Calculated properties

Calculations on HfWSi (Pnma) (after r2SCAN structural relaxation, unit cell with b < a < c) with LAK + Boltzmann transport with a constant mean free path (remark: the same calculation in r2SCAN missed its lab check) yield a Hall carrier concentration nH at 295 K (from the magnitude of the mean RH) of 5.37 ×10²² cm⁻³ and a Hall mobility per nm of mean free path at 295 K of 0.544 cm2/V·s. Calculations on the gas-phase abstraction Ir(EtCp)(chd) + H → Ir(cyclo[C(CH2CH2)CHCHCHCH])(chd) + H2 (chd: 1,3-cyclohexadiene) with PBE0-D3(BJ)//ωB97X-D3(BJ) (remark: the same calculation in ωB97M-V missed its lab check on transition metals' reaction enthalpies) yield a ΔrH(298 K) of -6.8 kJ mol⁻¹. Calculations on the surface reaction H2* + O* → OH* + H* on the Si-terminated Mo3Si(110) surface with RPBE//rev-vdW-DF2 yield an activation barrier with respect to the separately adsorbed reactants of 0.49 eV. With rev-vdW-DF2, we obtain for Al(CH3CH(CH2)CH3)2(acac)* dissociation into Al(CH3CH(CH2)CH3)2* and acac* on Al/Sc-terminated Al3Sc(111) (acac: acetylacetonate) (remark: DFT didn't follow the whole path) a stretched Al-O bond length in the TS geometry (bond breaking) of 1.88 Å, a modulus of the imaginary harmonic frequency of the transition structure on a rigid slab of 61 1/cm, a q_ads(TS), net Bader charge of -1.93 e and a ZPE difference between transition state and initial state of -0.03 eV. With rev-vdW-DF2//r2SCAN+rVV10, we obtain for the reaction FC6H4NH2 → C6H5FN* + H* (by N-H scission, opening one of the surface's Si-N bonds) on amorphous Si3N4 with 4.3 NH2 and 4.3 NH per nm² (1.16 nm² cell) (remark: not checked against measurements; its edge-sharing tetrahedra may be unusually reactive; one patch of a glass that a learned potential made; the slab has a lower form) a reaction energy to the adsorbed products, relative to the separated reactants of -0.64 eV. With PBE0-D3(BJ), we obtain for the gas-phase reaction Ge(NMe2)2(OiPr)2 → Ge(NMe2)2(OiPr) + OiPr a d_reactant(Ge-O), leaving ligand of 1.772 Å, a total Wiberg-Mayer bond index to the leaving ligand of 0.74, a relaxed force constant of the dissociating bond of 365 N/m, a total Bader charge of the departing ligand in the reactant complex of -0.65 e and an electronic dissociation energy to unrelaxed fragments of 397 kJ mol⁻¹. Calculations on the gas-phase ligand exchange BCl3 + SiH3N(CH3)2 → BCl2N(CH3)2 + SiH3Cl with PBE0-D3(BJ)//ωB97X-D3(BJ) (remark: not checked against measurements) yield a ΔrH(298 K) of -107.6 kJ mol⁻¹. Calculations on heavily H-doped In2O3 (Ia-3) with 2.08% substitution on the O sublattice (9.5×10²⁰ cm⁻³) (neutral dopants in a periodic supercell, undoped r2SCAN lattice parameters, without SOC) with HSE06 on r2SCAN geometries (remark: this method missed its lab check) yield a calculated band-gap change ΔEg for jellium electron doping of the pure host to the same carrier concentration of -0.108 eV, an optical band gap widening (undoped host, same electron concentration, jellium background) of 1.134 eV, an optical effective mass of the undoped host with the same number of electrons added in a jellium background of 0.368 m_e and a bare plasma energy of the jellium-doped host at the same electron density of 1.89 eV. Calculations on the gas-phase silylation reaction Al(CH3)2Cl + Si2H6 → Al(SiH3)(CH3)2 + SiH3Cl with r2SCAN-D4//ωB97X-D3(BJ) (remark: not checked against measurements) yield a ΔrH(298 K) of 86.6 kJ mol⁻¹. With r2SCAN+rVV10, we obtain for a freestanding (110)-oriented nonpolar Pbcn Hf0.5Zr0.5O2 thin film with a thickness of 6 cation layers (indices defined for lattice constants 5.0, 5.7, 5.2 Å, hafnium and zirconium occupying alternate planes, nothing adsorbed) (remark: this method missed its lab check) a cation layer 1–2 spacing change vs. bulk (layer 1 at surface, avg. of both sides) of -0.4 %, a cation layer 2–3 spacing change vs. bulk (layer 1 at surface, avg. of both sides) of -0.3 % and a cation layer 3–4 spacing change vs. bulk (layer 1 at surface, avg. of both sides) of -0.1 %. Calculations on a Zn atom (neighbours O at 1.87, 1.96 and 1.98 Å; nearest metal Ga at 2.78 Å; 1.92 Å from the defect) at an O vacancy (charge +1; the missing O was bonded to 2 In and 1 Zn; nearest metals Zn at 1.9 Å, In at 2.0 Å, In at 2.0 Å, Ga at 3.3 Å and Zn at 3.6 Å) in amorphous InGaZnO4 (cooled at 3 K/ps) with HSE06 on r2SCAN geometries (remark: a learned potential made the glass; this form is never the stable one in HSE06) yield a spin-up minus spin-down s-electron count in the atomic PAW sphere of 0.016 electrons, an α minus β p-electron population in the atom's PAW sphere of 0.021 electrons and a net spin of d character in the atom's projector augmented-wave sphere of 0.010 electrons. Calculations on a C atom (bonded to H and 2 C, and to Mo of the surface; C-C 1.45 Å, C-surface Mo 2.20 Å; one of 3 alike) of intact adsorbed aniline on adsorbate-free Mo(110) (coverage 0.89 × 10¹⁴ cm⁻²) with PBEsol ΔSCF on r2SCAN+rVV10 geometries (remark: its lab check passed, but had no case like this) yield a C 1s core-level binding energy relative to EF (calibrated against one experimental peak) of 284.39 eV.